DFT results

- bare Al(111), etch step Cl2(g) → 2 Cl (each on 1 Al) (Cl2 breaking its Cl-Cl bond), 1.10 nm² cell: rev-vdW-DF2//r²SCAN+rVV10 (remark: not checked against measurements) reaction energy with the separated reactants as the zero of energy -4.40 eV
- AlBrI2* → AlI2* + Br* on the Al-terminated Al3Ti(110) surface: RPBE//rev-vdW-DF2 (remark: this method puts whole depositions too far uphill) reaction energy with each species adsorbed separately -0.06 eV
- fragmentation Ta(CH3)2(NH3)Cl2(a) → Ta(CH3)2Cl2(a) + NH3(a) on (10-11)-oriented ε-TaN with nitrogen termination: optB88-vdW//rev-vdW-DF2 (remark: this method puts whole depositions too far uphill) reaction energy with each species adsorbed separately -0.73 eV
- amorphous TiO2 with 4.1 OH per nm², reaction [C5H6N]* + Ru(tmm)(CO)3 → [C5H6N]Ru(tmm)(CO)2* + CO (Ru(tmm)(CO)3 = tricarbonyl(trimethylenemethane)ruthenium) at a full inhibitor layer of pyridine (bound by pyridine + H* → C5H6N*; 1.4 per nm²), 1.46 nm² cell: optB88-vdW//r²SCAN+rVV10 (remark: not checked against measurements; a product has no bond to the surface, and might desorb; one patch of a glass that a learned potential made; other bonds change too; the reference layer relaxed to a lower form) ΔE_rxn (separated reactants → adsorbed products) 0.85 eV, reaction energy between isolated reactants and isolated products 1.08 eV